Calculated properties

| formula | space group | case | functional | remark | result |
|---|---|---|---|---|---|
| triclinic In2SeS | P-1 | - | MACE-MPA-0+D3(BJ) (machine-learned potential) | - | ΔH_f -0.6 eV atom⁻¹ |
| Al4TeSeS2 | - | ultrathin sheet | PBEsol | doubtful | E_vac − E_CBM 4.0 eV |
| ScIn2P2As | P-6m2 | - | r2SCAN | - | electronic DOS in a window of about ±0.2 eV centered on the Fermi energy 0.091 states/eV per atom |
| monoclinic Li3Al2Bi2 | C2/m | -1.6% biaxial strain in the (100) plane | PBEsol | - | electronic DOS in a window of about ±0.2 eV centered on the Fermi energy 0.225 states/eV per atom; avg. in-plane stress (+ = tension) -0.862 GPa |